Simulation summary

Experimentally, Li2CO3 (C2/c) has a formation enthalpy of -1215.9 kJ/mol (298 K).
Q: What does hybrid DFT (HSE06) give for zabuyelite (lithium carbonate) (C2/c, monoclinic)?
A: The formation energy is -1.98 eV/atom.

Task: estimate the DFT (r2SCAN) result for LiFe4N4 (P-43m, cubic).
Answer: density 5.08 g/cm³, energy above competing phases 148 meV/atom, cohesive energy 4.47 eV/atom and states at Fermi level 0.57 per eV per atom

Q: What does DFT (r2SCAN) give for Zn3O2 (C2221)?
A: The formation energy is -1.27 eV/atom.

Task: estimate the DFT (r2SCAN) result for La3Ti2N5 (I4/mmm, tetragonal).
Answer: volume 15.2 Å³/atom

Task: estimate the r2SCAN+U result for ZrV10O16 (C222, orthorhombic).
Answer: largest atomic moment 1.76 μB, magnetisation 0.00 T and lead of parallel spins over the best other order -60 meV per magnetic atom

Task: estimate the DFT (r2SCAN) result for YAlB4 (Pbam).
Answer: formation energy -0.54 eV/atom

Q: What does DFT (r2SCAN) give for orthorhombic antiperovskite Ba3SiO?
A: The formation energy is -1.40 eV/atom.

Q: What does DFT (PBEsol) give for the (111) surface of TiPd2Zn (Fm-3m)?
A: The work function is 4.75 eV.

Q: What does DFT (r2SCAN) give for the Ti6Fe24AlSi17(011) surface (Immm, orthorhombic) (non-spin-polarized)?
A: The surface energy is 2.91 J/m2.

Q: What does DFT (r2SCAN) give for ScCoRhSn (F-43m, cubic)?
A: The volume is 15.9 Å³/atom.

Task: estimate the r2SCAN+DMFT at 600 K with a fixed double counting, paramagnetic result for FeRhPd6 (Fm-3m) (double counting: fixed, bands: r2scan, kelvin: 600).
Answer: paramagnet's gap by DMFT 0.0 eV, paramagnet's largest lasting local moment along one axis by DMFT 3.14 μB and largest instantaneous local moment along one axis by DMFT 3.24 μB

Task: estimate the DFT (r2SCAN) result for Ba10Ni5O17 (Immm, orthorhombic).
Answer: formation energy -2.22 eV/atom

Task: estimate the DFT (r2SCAN) result for Fe3Ga5O12 (R3).
Answer: gain of a spin spiral over the lowest collinear order 0.0 meV per magnetic atom, angle from collinear of the spiral's nearest spins that turn 0.00 ° and twist of the spin spiral 0 ° per nm

Task: estimate the G0W0 with spin-orbit coupling result for SbI5Cl4 (P1, triclinic).
Answer: calculated band gap 2.25 eV

Q: What does r2SCAN+rVV10 give for Ag2ZnSb (I4/mmm, tetragonal)?
A: The magnetic moment is 0.00 μB/atom.

Task: estimate the r2SCAN+rVV10 result for Zn2TiTe4 (Pnnm, orthorhombic).
Answer: magnetic moment 0.00 μB/atom

Task: estimate the DFT (r2SCAN) result for MgHfMn2 (P1).
Answer: density 7.35 g/cm³, energy above competing phases 49 meV/atom, cohesive energy 3.73 eV/atom and states at Fermi level 0.64 per eV per atom

Q: What does DFT (r2SCAN) give for the (10-11) surface of HfNbMn3Al (P63mc)?
A: The surface energy is 2.33 J/m2.

Q: What does DFT (r2SCAN) give for ZrCoPd2 (P6_3/mcm, hexagonal)?
A: The density is 9.98 g/cm³, the energy above competing phases is 97 meV/atom, the cohesive energy is 5.19 eV/atom and the states at Fermi level is 0.58 per eV per atom.

Q: What does DFT (r2SCAN) give for La2MnIrN4 (I4_1/a, tetragonal)?
A: The density is 8.35 g/cm³, the energy above competing phases is 32 meV/atom, the cohesive energy is 5.65 eV/atom and the states at Fermi level is 0.09 per eV per atom.

Task: estimate the DFT (r2SCAN) result for ZnHfRuO6 (P-1) (remark: the magnetic order is undecided).
Answer: magnetic moment 0.04 μB/atom

Task: estimate the r2SCAN+rVV10 result for Sc2S3 (C2/m).
Answer: volume 21.0 Å³/atom

Task: estimate the r2SCAN+DMFT at 600 K with a fixed double counting result for Ni2RhIn3 (Cmmm, orthorhombic) (double counting: fixed, bands: r2scan, kelvin: 600).
Answer: magnetic ions' share of the states at the poorer edge of the gap by DMFT, taken as 0 if there is no gap or a wide band sets it 0.00 %

Task: estimate the DFT (r2SCAN) result for TaN2 (C2/m) (remark: the magnetic order is undecided).
Answer: magnetic moment 0.01 μB/atom

In experiments on GaP0.25As0.75 (alloy), the electronic permittivity is 10.087 (single crystal, 87 K, infrared optical measurement).
Task: estimate the DFT (r2SCAN) result for Ga4As3P (I-42m, tetragonal).
Answer: electronic permittivity by r2SCAN 10.93

Q: What does DFT (r2SCAN) give for Ta10Ag10Zn17Ge4 (P4/m, tetragonal)?
A: The density is 10.99 g/cm³, the cohesive energy is 3.74 eV/atom and the states at Fermi level is 0.304 per eV per atom.

Task: estimate the DFT (r2SCAN) result for BaCo4O5 (I-4).
Answer: calculated band gap 1.16 eV

Q: What does DFT (r2SCAN) give for α″-Fe8N?
A: The bulk modulus is 191 GPa.

Q: What does DFT (r2SCAN) give for ZrNb2Fe5 (R3m, rhombohedral) (element: Nb)?
A: The mean screening shift of Nb 3d5/2 is -0.25 eV.

Q: What does DFT (r2SCAN) give for the dinickel boride(101) surface (I4/mcm, tetragonal) (non-spin-polarized)?
A: The work function is 4.89 eV.

Task: estimate the DFT (r2SCAN) result for the NiTi6N7(001) surface (P2_1/m, monoclinic).
Answer: work function 4.18 eV

Q: What does DFT (r2SCAN) give for Mn4Ni2PdCu9 (P4/mmm, tetragonal)?
A: The formation energy is -0.10 eV/atom.